At the GGA-PBEsol level, MgScNi (P4/mmm) shows a volume of 17.3 Å³/atom.

According to r²SCAN, the rhombohedral CoNi4(10-11) surface (R-3m, rhombohedral) (4.2 Å thin film) has a density of states within about 0.2 eV of the Fermi level of 1.100 states/eV per atom, a spin polarisation near the Fermi level of -73.38 % and a largest spin moment on one atom of 2.051 μB.

At the r²SCAN level, a neutral N vacancy defect (6-fold site) in rhombohedral Zr3TiNb3N8 (R-3m, rhombohedral) (30-atom supercell) (remark: doubtful: the cells may differ in a second way, such as a distortion that only some of them made, so their differences needn't come from the stated change) shows a density of states within about 0.4 eV of the Fermi level of 0.337 states/eV per atom.

At the HSE level, the (100) surface of BaCaCdAs2 (Cmc21) (6.6 Å film) shows a mean distance to the nearest neighbour of 2.814 Å, a distance between the film's outermost nuclei of 5.125 Å and a shortest distance between two atoms of 2.598 Å.

At the HSE12s level, the orthorhombic Mg3Zn9Al2(001) surface (Immm, orthorhombic) (11.7 Å thin film) shows a work function of 3.91 eV.

According to r²SCAN, Ge substituting for Ga (site 3 of 3) in monoclinic FeIr6Ga5 (C2/m, monoclinic) (1 in every 10 substituted) has a density of states within about 0.4 eV of the Fermi level of 0.542 states/eV per atom, a spin polarisation near the Fermi level of -18.99 %, a net spin moment of the cell of 8.504 μB and a largest spin moment on one atom of 3.354 μB.

At the r²SCAN level, orthorhombic Rb2PdO2 (Immm, orthorhombic) shows a volume of 17.9 Å³/atom.

According to PBEsol+DMFT, Mg substituting for Mn in tetragonal Y2MnPt3Si4 (P-4m2, tetragonal) (1 in every 4 substituted) has a largest lasting moment of a d shell in the paramagnet of 3.116 μB and a largest instantaneous moment of a d shell of 3.361 μB.

At the GGA-PBEsol level, tetragonal Pd2ZnIn2 (P4/mbm, tetragonal) shows an energy of formation of -0.42 eV/atom.

At the HSE12s level, the (0001) surface of Li2NiO2 (P-3m1) (14.8 Å film) shows a net moment of 0.40 μB/atom.

At the DFT-LDA level, the (10-10) surface of Co5Pd (P-3m1) (8.8 Å film) (remark: doubtful: it includes the strain energy of another functional's geometry) shows a surface energy of 2.85 J/m2.

According to GGA-PBEsol, Pt substituting for Lu in monoclinic LuVO4 (C2/c, monoclinic) (1 in every 4 substituted) has a net spin moment of the cell of 1 μB and a largest spin moment on one atom of 0.416 μB.

At the GGA-PBEsol level, a neutral H interstitial in orthorhombic La2HfO5 (Cmcm, orthorhombic) (48-atom supercell) shows a net spin moment of the cell of 0.993 μB and a largest spin moment on one atom of 0.038 μB.

At the r²SCAN level, a neutral Ge antisite on the Ti site (14-fold site) in hexagonal Ti6IrGe2 (P-62m, hexagonal) (27-atom supercell) shows a density of states within about 0.4 eV of the Fermi level of 0.866 states/eV per atom.

At the DFT-LDA level, tetragonal Sc2AsSb (P4/mmm, tetragonal) shows a density of states within about 0.4 eV of the Fermi level of 0.174 states/eV per atom.

At the MACE-MPA-0 (machine-learned potential) level, monoclinic Cd2Hg2SiGeSe8 (C2, monoclinic) shows a bulk modulus of 29 GPa.